DFT results

Task: estimate the r2SCAN+rVV10 result for N2 adsorbed on Si0.5Ge0.5(100)-(2×1), with one H on each dimer atom (coverage 0.82 per nm², intact) (remark: one random arrangement of the alloy).
Answer: net Bader charge of the adsorbate -0.02 e and change in vacuum level on adsorption 0.02 eV

Q: What does LAK on r2SCAN geometries give for a Ga atom (bonded to 5 O; 3.94 Å from the defect) at interstitial H (charge -1; as H on metal; nearest metals Ga at 1.6 Å, Zn at 1.8 Å, Zn at 2.9 Å, Ga at 3.1 Å and Zn at 3.5 Å) in amorphous form of InGaZnO₄ (remark: such values missed their lab check; a learned potential made the glass; usually not the lowest form at this charge; includes a lasting rearrangement of the glass)?
A: The C_Q(⁷¹Ga) is 15.9 MHz.